crystal & space group & method & calculated band-gap energy [eV] \\
\hline
trigonal Ga$_2$NP & P3m1, No. 156 & CAM-B3LYP & 2.45 \\